First-principles data

| formula | case | method | remark | shift on doping of the fourth-lowest level into which the valence band edge splits (majority spin) [eV] | spectral weight of the fourth-lowest level into which the valence band edge splits (majority spin) [%] |
|---|---|---|---|---|---|
| P-site-doped AlP (F-43m) with 3.8×10²⁰ Ge atoms per cm³ (1.56% of that sublattice) | without spin-orbit coupling, r2SCAN cell size and shape kept as before doping, periodically spaced neutral dopants, local point group 3m | TASK on r2SCAN geometries | not checked against measurements; another form is close in energy, and other methods may prefer it; the valence band edge is ill-defined | 0.232 | 31 |